Simulation summary

| Formula | Space group | System | Functional | Remark | Result |
|---|---|---|---|---|---|
| amorphous In-Ga-O with In:Ga = 1:1 | - | O atom (of a hydroxyl; neighbours Ga at 1.81 Å (which has 4 O), Ga at 1.90 Å (4 O); H at 1.016 Å; 1.02 Å from the defect) at interstitial H (charge -1; as a hydroxyl; nearest metals Ga at 2.4 Å, Ga at 2.6 Å, Ga at 2.6 Å, In at 2.7 Å and In at 3.4 Å) | r2SCAN | not checked against measurements; a learned potential made the glass; metals trap two of the electrons, and in HSE06 such forms are almost never as stable as charge +1; without the cell's charged background, about 0.2 eV higher per unit of positive charge; with the core hole its sign may differ | initial-state O 1s core-level binding energy shift relative to the O average in the defect-free film 1.05 eV; O 1s binding energy shift without final-state effects, relative to the same atom in the absence of the defect 0.60 eV |
| pristine ZrN(100) | - | ordered monolayer of the amine C18H39N (R-NH2 → RNH2*, R = octadecyl), molecular coverage 3.18 nm⁻², 1 per periodic cell | optB88-vdW on rev-vdW-DF2 geometries | not checked against measurements; noisy by about 0.05 eV | work function of the surface without the monolayer 2.70 eV |
| wurtzite GaN co-doped with Ca (8.33% of cation sites) and Ti (8.33% of cation sites) | - | (0001) film, in-plane biaxial strain 0%, a single quasi-random Ga40Ca4Ti4N48 configuration | r2SCAN+rVV10 | not checked against measurements | a-axis lattice constant 3.239 Å; cell length c 5.203 Å |
| second transition state in the aqueous cleavage of the Si-O bond of Si(CH3)(OH)2-OSiH3 (a cluster model of a low-k organosilicate) by F⁻ | - | 1 further explicit water, etchant at 1 mol/L, associative path; at this point: Si-O breaks | ωB97M-V/SMD//B3LYP-D4 | - | WBI of the Si–O bond to the leaving group 0.16; q_IAO(central Si) 1.87 e; partial charge on the leaving oxygen from intrinsic atomic orbital analysis -1.07 e |
| rutile SnO2 | P42/mnm | Mg on Sn's site, net spin 3 μB at charge +1 and 2 μB at charge 0 | HSE06 | the same atoms are lower as another defect; the spin is unsure | mass-weighted atomic displacement between the relaxed +1 and 0 charge states 2.63 amu^½ Å; maximum atomic displacement between charge states +1 and 0 0.17 Å |
| zinc-blende AlAs | F-43m | Cr on Al's site, charge -1, 4 unpaired electrons, no free-carrier scattering | PBEsol (partly with r2SCAN force constants) + T-matrix and Boltzmann transport | the same calculation in r2SCAN missed its lab check on dopants that give free carriers; the defect's scattering is probably a little low; leaves out scattering by the defect's spin or reorientation; from a small supercell, whose images affect the defect strongly; sensitive to a small gap between the defect's levels | n_defect for a 10% reduction in κL at room temperature 1.1e+18 cm^-3; n_defect for a 50% reduction in κL at room temperature 2.4e+19 cm^-3 |
| interstitial O near the interface of Al2SiO5 on GaN(0001) | - | 1.3 Å into the GaN from interface 2, the N face, (000-1), of GaN against Al2SiO5, bonded to 4 Ga at charge +2, bonded to 3 Ga at charge -2 | r2SCAN | one site in one model; a metastable level in HSE06; includes a wider rearrangement of the stack; the same calculation in HSE06 missed its lab check | (0/-1) charge transition level above the VBM of GaN 2.04 eV; (-1/-2) charge transition level above the VBM of GaN 1.88 eV |
| reaction Si3H8* → SiH3SiHSiH3* + H* on Si-terminated MnP-type RhSi(011) (axes b < a < c) precovered with 4.4 CH2CHCH2 per nm² | - | A = 1.58 nm² | harmonic transition-state theory on optB88-vdW//rev-vdW-DF2 | the same calculation in rev-vdW-DF2 missed its lab check on clean surfaces' barriers; the layer rearranges into a higher form than its reference, and a lower one may exist; a pose with a barely broken bond is lower; an adsorbed state may be short-lived; the saddle has no imaginary mode on a rigid slab; the barrier may be too low, as DFT didn't follow the whole path | log10 of the reverse rate constant in s⁻¹ at 300 °C, per site at unit coverages 3.9 |